First-principles data

Formula  Symmetry  System  Theory  Result  measured
Cu3Au-type MnZn3  -  moments aligned ferromagnetically  DFT-PBE  density of states within about 0.4 eV of the Fermi level 0.557 states/eV per atom; spin polarisation near the Fermi level -28.61 %; largest spin moment on one atom 2.898 μB  MnZn3 (α): ordered moment 2.5 μB (for Mn, neutron diffraction)
O6Pb2SnZr  Amm2  (100) plane strained biaxially by -1%  DFT-r2SCAN  calculated band gap 3.12 eV  -